Computed values

formula & symmetry & system & theory & remark & result \\
\hline
ScAl7N8 & Pm & neutral Sc-on-Al antisite (site 4 of 7), 32-atom cell & PBEsol0 & - & calculated largest spacing between adjacent energy levels near the Fermi level 5.888 eV; calculated ε(lowest unoccupied) − ε(highest occupied) 5.888 eV \\
MnP-type ZrTe & Pnma & (010) surface, 9.3 Å film & DFT (LDA) & - & calculated band gap 0.0 eV \\
GeSi2O6 & C2, monoclinic & neutral interstitial lithium (Li_i), 36-atom cell & PBE+D3 & - & net spin magnetization integrated over the cell 1 Bohr magnetons; largest on-site spin moment 0.784 Bohr magnetons \\
MoCo & - & (101) film, about 8 Å thick ({111} on the underlying cubic axes), with Rh for the outermost Co & DFT (PBEsol) & - & average distance from each atom to its closest neighbor 2.555 Å; thickness d from the bottommost to the topmost atom 6.479 Å; first-neighbor distance from a substitutional site to the film's host atoms 2.599 Å \\
(001) alpha-zirconium monosilicide surface & Pnma, orthorhombic & 5.3 Å film & r2SCAN+rVV10 & - & electronic density of states near the Fermi level (within about 0.2 eV) 0.928 states/eV per atom \\
(111) L12 Pt3Mn surface & Pm-3m, cubic & 9.1 Å film & DFT (PBE) & - & surface formation energy 1.6 J/m2 \\
magnesium oxide (MgO) & - & (001)-oriented film, about 8 Å thick, with Cd for the outermost Mg & DFT (LDA) & - & IP 3.2 eV \\
(100) KAuS surface & Cmcm, orthorhombic & 12.5 Å film & WC & - & surface formation energy 0.3 J/m2 \\
(001) TiAu2 surface & I4/mmm, tetragonal & 12.7 Å film & AM05 & doubtful: it includes the strain energy of another functional's geometry & surface formation energy 2.1 J/m2 \\
LaAuIn & P-62m, hexagonal & gold-site copper (Cu_Au) (next to 6 In and 3 La), 1 in 9 & DFT (PBEsol) & - & substitutional energy 1.0 eV \\
(11-20) SrPbTe2 surface & R-3m, rhombohedral & 9.4 Å film & HSE06@PBE & - & IP 5.0 eV \\
CdMg3O4 & Amm2, orthorhombic & - & RPBE+D3 & - & hole effective mass m_h* harmonically averaged over directions 1.343 m0 \\
orthorhombic palladium monosilicide & - & silicon-site zinc (Zn_Si), 1 in 16 & PET-OMat-S (machine-learned potential) & - & substitutional energy -0.2 eV \\
RuCo2NiSi8 & P4/mmm & Al substituting for Co, 1 in 4 & PET-OMat-S (machine-learned potential) & - & substitutional energy 2.0 eV \\
orthorhombic dimolybdenum carbide & - & - & DFT (PBE) & - & cell volume per atom 13 Å^3/atom \\
BiSbTe3 & - & neutral missing antimony atom (v_Sb) in a sheet, 20-atom cell & PBE+rVV10L & doubtful: the moment doesn't fit the electron count, so bands are partly filled on this k-mesh & net spin magnetization integrated over the cell 0.679 Bohr magnetons; largest on-site spin moment 0.063 Bohr magnetons \\
(010) Mg2Cu surface & Fddd, orthorhombic & 4.5 Å film & DFT (PBEsol) & - & work function 3.6 eV \\
InSnO3I & Pmmm, orthorhombic & - & SevenNet-0 (machine-learned potential) & - & cell volume per atom 18 Å^3/atom \\
AlGa3N4 & Pm-3m & - & PBE+D3(BJ) & doubtful: it includes the strain energy of another functional's geometry & mixing energy relative to AlN and GaN in the Fm-3m structure 34.65 meV/atom \\
(100) B11 TiAg surface & P4/nmm, tetragonal & 8.6 Å film & DFT (r2SCAN) & - & work function 3.6 eV \\
MnPd2 & Pnma, orthorhombic & manganese-site cobalt (Co_Mn), 1 in 8 & DFT (PBEsol) & - & electronic density of states near the Fermi level (within about 0.4 eV) 0.721 states/eV per atom; spin polarization P close to the Fermi level 23.08 %; net spin magnetization integrated over the cell 2.228 Bohr magnetons; largest on-site spin moment 3.748 Bohr magnetons \\
Mg3PbO4 & I4mm, tetragonal & - & DFT (LDA) & doubtful & hole effective mass m_h* harmonically averaged over directions 0.903 m0; frequency of the highest optical mode at Γ in the computed cell 612.3 cm-1 \\
Al2TeSe & R3m, rhombohedral & neutral missing tellurium atom (v_Te), 28-atom cell, from the pure elements & r2SCAN+D3(BJ) & doubtful: it includes the strain energy of another functional's geometry & formation energy 2.2 eV \\
Ni2GaBi & Pmn2_1, orthorhombic & - & DFT (PBE) & doubtful: the k-mesh, or the interpolation on it, may be too coarse & electronic density of states near the Fermi level (within about 0.2 eV) 0.592 states/eV per atom \\